Q: What does VASP (PBEsol with hybrid band edges) give for Ga-doped Ge with a doping level of 10^20.48 cm⁻³ and a growth temperature of 750 °C?
A: The log10 of the p-type carrier density in 1/cm³ is 20.48 and the E_A − E_V is 0.00817 eV.

Q: What does our DFT code (r2SCAN) give for InAs–GaAs alloy (47% GaAs) doped with Zn to 10^16.1 cm⁻³, grown at 750 °C, anion share 0.2 and a hydrogen partial pressure of 10^−1 bar, with a post-growth anneal at 400 °C?
A: The log10 of the p-type carrier density in 1/cm³ is 16.29, the base-10 logarithm of the equilibrium solubility in cm⁻³ is 20.07 and the thermodynamic supersaturation is -1.10 eV.

Task: estimate the VASP (PBEsol) result for Si with 25% Ge, doped with 10^19.3 cm⁻³ Ga, grown at 900 °C.
Answer: log10 of the p-type carrier density in 1/cm³ 19.30, base-10 logarithm of the equilibrium solubility in cm⁻³ 20.33 and thermodynamic supersaturation -0.318 eV

Q: What does VASP (PBEsol with hybrid band edges) give for SnSe grown at 495 °C (anion share 1) with Na at a doping level of 10^18.95 cm⁻³?
A: The log10 of the p-type carrier density in 1/cm³ is 19.18, the base-10 logarithm of the compensating charge per cubic centimeter is 14.07, the base-10 logarithm of the equilibrium solubility in cm⁻³ is 20.04 and the thermodynamic supersaturation is -0.324 eV.

Q: What does VASP (PBEsol) give for a crystal of SnS with sodium doping of 10^18.3 per cm³, thermally annealed at 275 °C following 400 °C growth at anion share 1 under hydrogen at 10^−2.5 bar (remark: hydrogen from H2 or its compound with the anion, whichever gives it the lower chemical potential)?
A: The log10 of the p-type carrier density in 1/cm³ is 19.39 and the thermodynamic supersaturation is -0.446 eV.

Task: estimate the VASP (PBEsol with hybrid band edges) result for a crystal of GaSb with zinc doping of 10^20.28 per cm³, thermally annealed at 550 °C following 700 °C growth at anion share 0.65 under hydrogen at 10^−0.5 bar.
Answer: log10 of the p-type carrier density in 1/cm³ 20.28, base-10 logarithm of the compensating charge per cubic centimeter 17.71, base-10 logarithm of the equilibrium solubility in cm⁻³ 20.38 and thermodynamic supersaturation -0.0665 eV

Q: What does HSE06 defect energies in mass action give for 4H-SiC, doped with 10^19.2 cm⁻³ Al, grown at 1600 °C with anion share 1 and 10^−1 bar of hydrogen, annealed at 1200 °C (remark: hydrogen from H2 or its compound with the anion, whichever gives it the lower chemical potential)?
A: The log10 of the p-type carrier density in 1/cm³ is 18.01, the base-10 logarithm of the compensating charge per cubic centimeter is 14.95 and the thermodynamic supersaturation is -0.184 eV.

Q: What does VASP (PBEsol) give for SnO, doped with 10^16.3 cm⁻³ Na, grown at 300 °C with anion share 1?
A: The log10 of the p-type carrier density in 1/cm³ is 19.35 and the thermodynamic supersaturation is -0.189 eV.

Task: estimate the HSE (33% exact exchange) defect energies in mass action result for ZnTe, doped with 10^19.2 cm⁻³ As, grown at 900 °C with anion share 0.1 and 10^0 bar of hydrogen, annealed at 375 °C.
Answer: log10 of the p-type carrier density in 1/cm³ 19.17, base-10 logarithm of the compensating charge per cubic centimeter 17.91 and thermodynamic supersaturation -0.137 eV

Task: estimate the VASP (PBEsol with hybrid band edges) result for (Li, Ag)-codoped CuI (10^19.4 and 10^18.4 cm⁻³, respectively) grown at 200 °C with anion share 1 under a hydrogen partial pressure of 10^−3 bar and post-annealed at 200 °C (remark: hydrogen from H2 or its compound with the anion, whichever gives it the lower chemical potential).
Answer: log10 of the p-type carrier density in 1/cm³ 19.03, base-10 logarithm of the compensating charge per cubic centimeter 16.1, base-10 logarithm of the equilibrium solubility in cm⁻³ 21.17 and thermodynamic supersaturation -0.166 eV

Task: estimate the DFT code (r2SCAN) result for MoTe₂ grown at 800 °C (anion share 0.3) with Nb at a doping level of 10^20.6 cm⁻³.
Answer: log10 of the p-type carrier density in 1/cm³ 20.60, E_A − E_V 0.0649 eV and thermodynamic supersaturation -0.220 eV

Q: What does VASP (PBEsol with hybrid band edges) give for WSe2, doped with 10^20 cm⁻³ Nb, grown at 675 °C with anion share 0.6 and 10^−0.5 bar of hydrogen, annealed at 650 °C?
A: The log10 of the p-type carrier density in 1/cm³ is 19.28, the E_A − E_V is 0.139 eV and the thermodynamic supersaturation is -0.290 eV.

Q: What does VASP (PBEsol) give for GaSe grown at 600 °C (anion share 1) with Cd at a doping level of 10^18 cm⁻³?
A: The log10 of the p-type carrier density in 1/cm³ is 17.83, the base-10 logarithm of the compensating charge per cubic centimeter is 14.97, the base-10 logarithm of the equilibrium solubility in cm⁻³ is 17.32 and the thermodynamic supersaturation is 0.148 eV.

Task: estimate the DFT code (r2SCAN) result for InSe–GaSe mixed crystal with 10% GaSe and Zn impurities at a density of 10^17.6 cm⁻³ (growth conditions: 650 °C, anion share 0.9).
Answer: log10 of the p-type carrier density in 1/cm³ 17.29, base-10 logarithm of the equilibrium solubility in cm⁻³ 17.74 and thermodynamic supersaturation -0.0332 eV

Task: estimate the VASP (PBEsol with hybrid band edges) result for SiGe:Ga (28% Ge, N_Ga = 10^19.45 cm⁻³, T_growth = 900 °C).
Answer: log10 of the p-type carrier density in 1/cm³ 19.45, E_A − E_V 0.0333 eV and thermodynamic supersaturation -0.224 eV

Task: estimate the VASP (PBEsol) result for (In, Sb)-codoped Si (N_In = 10^18 cm⁻³, N_Sb = 10^19.8 cm⁻³, T_growth = 900 °C).
Answer: log10 of the p-type carrier density in 1/cm³ 12.09, base-10 logarithm of the compensating charge per cubic centimeter 19.8, base-10 logarithm of the equilibrium solubility in cm⁻³ 15.82 and thermodynamic supersaturation 0.295 eV

Task: estimate the VASP (PBEsol) result for a crystal of BAs with zinc doping of 10^17.15 per cm³, thermally annealed at 700 °C following 900 °C growth at anion share 0 under hydrogen at 10^−1 bar.
Answer: log10 of the p-type carrier density in 1/cm³ 17.00, E_A − E_V 0.0790 eV and thermodynamic supersaturation 0.388 eV

Task: estimate the VASP (PBEsol) result for GaAs, doped with 10^15.5 cm⁻³ C, grown at 550 °C with anion share 0.6.
Answer: log10 of the p-type carrier density in 1/cm³ 16.42 and thermodynamic supersaturation 0.891 eV

Task: estimate the DFT code (r2SCAN) result for GaSb, doped with 10^18.85 cm⁻³ Be, grown at 450 °C with anion share 0.5.
Answer: log10 of the p-type carrier density in 1/cm³ 18.85 and thermodynamic supersaturation -0.420 eV

Q: What does VASP (PBEsol with hybrid band edges) give for SnS–SnSe alloy (30% SnSe) doped with Na to 10^19.82 cm⁻³, grown at 700 °C, anion share 1 and a hydrogen partial pressure of 10^−2.5 bar, with a post-growth anneal at 275 °C (remark: hydrogen from H2 or its compound with the anion, whichever gives it the lower chemical potential)?
A: The log10 of the p-type carrier density in 1/cm³ is 19.98, the base-10 logarithm of the compensating charge per cubic centimeter is 15.41, the base-10 logarithm of the equilibrium solubility in cm⁻³ is 20.52 and the thermodynamic supersaturation is -0.298 eV.

Q: What does our DFT code (r2SCAN) give for BAs, doped with 10^18.75 cm⁻³ Be, grown at 900 °C with anion share 1 and 10^0 bar of hydrogen?
A: The log10 of the p-type carrier density in 1/cm³ is 18.75 and the thermodynamic supersaturation is -0.358 eV.

Q: What does our DFT code (r2SCAN) give for Be-doped cubic BN (10^18.78 cm⁻³) grown at 900 °C with an anion share of 1?
A: The log10 of the p-type carrier density in 1/cm³ is 18.09 and the thermodynamic supersaturation is 0.469 eV.

Task: estimate the VASP (PBEsol with hybrid band edges) result for MoTe₂–MoSe₂ mixed crystal with 15% MoSe₂ and Nb impurities at a density of 10^19.4 cm⁻³ (growth conditions: 675 °C, anion share 0.1).
Answer: log10 of the p-type carrier density in 1/cm³ 18.77 and thermodynamic supersaturation -0.492 eV

Q: What does HSE (33% exact exchange) defect energies in mass action give for GaAs grown at 900 °C (anion share 0.65) with Be at a doping level of 10^20.6 cm⁻³?
A: The log10 of the p-type carrier density in 1/cm³ is 20.38, the base-10 logarithm of the compensating charge per cubic centimeter is 19.74 and the thermodynamic supersaturation is 0.229 eV.

Task: estimate the VASP (PBEsol) result for MoS₂ grown at 675 °C (anion share 0.1) with Nb at a doping level of 10^16.8 cm⁻³.
Answer: log10 of the p-type carrier density in 1/cm³ 16.69 and thermodynamic supersaturation -0.953 eV

Task: estimate the HSE06 defect energies with mass action result for WS₂ grown at 950 °C (anion share 0.85) with Nb at a doping level of 10^20.4 cm⁻³.
Answer: log10 of the p-type carrier density in 1/cm³ 20.40 and thermodynamic supersaturation -0.110 eV

Q: What does VASP (PBEsol) give for GaAs, doped with 10^20.64 cm⁻³ Zn, grown at 1000 °C with anion share 0.7?
A: The log10 of the p-type carrier density in 1/cm³ is 20.64, the base-10 logarithm of the compensating charge per cubic centimeter is 17.48, the base-10 logarithm of the equilibrium solubility in cm⁻³ is 20.94 and the thermodynamic supersaturation is -0.226 eV.

Task: estimate the HSE (25% exact exchange in Si, 33% in Ge) defect energies with mass action result for Ga-doped Si with a doping level of 10^20.5 cm⁻³ and a growth temperature of 1200 °C.
Answer: log10 of the p-type carrier density in 1/cm³ 20.50 and thermodynamic supersaturation 0.277 eV

Q: What does VASP (PBEsol with hybrid band edges) give for ZnTe with 30% MgTe, doped with 10^17.3 cm⁻³ Li, grown at 1000 °C with anion share 0.8?
A: The log10 of the p-type carrier density in 1/cm³ is 17.01, the E_A − E_V is 0.0935 eV, the base-10 logarithm of the equilibrium solubility in cm⁻³ is 21.20 and the thermodynamic supersaturation is -0.896 eV.

Q: What does VASP (PBEsol with hybrid band edges) give for SiGe alloy (Ge content: 10%, B concentration: 10^19.87/cm³, growth: 900 °C in 10^0 bar hydrogen, post-growth anneal: 625 °C)?
A: The log10 of the p-type carrier density in 1/cm³ is 19.87, the base-10 logarithm of the compensating charge per cubic centimeter is 12.32 and the thermodynamic supersaturation is 0.244 eV.

Task: estimate the HSE (33% exact exchange) defect energies in mass action result for GaAs, doped with 10^19.8 cm⁻³ Mg, grown at 1000 °C with anion share 0.72.
Answer: log10 of the p-type carrier density in 1/cm³ 19.76, base-10 logarithm of the equilibrium solubility in cm⁻³ 19.41 and thermodynamic supersaturation 0.189 eV

Q: What does VASP (PBEsol with hybrid band edges) give for CdTe grown at 700 °C (anion share 0.5) with P at a doping level of 10^16.5 cm⁻³?
A: The log10 of the p-type carrier density in 1/cm³ is 16.49, the base-10 logarithm of the compensating charge per cubic centimeter is 14.58 and the thermodynamic supersaturation is -0.384 eV.